First-principles data

NaBa3Pu2O9 (Cm) by r2SCAN => formation energy -2.94 eV/atom
Br4GaOTa (#5) by r2SCAN+rVV10 => formation energy -1.33 eV/atom
Mg41Nd5 (#87) by r2SCAN => formation energy -0.08 eV/atom
TcOCl2 (Immm) by r2SCAN+rVV10 => formation energy -1.22 eV/atom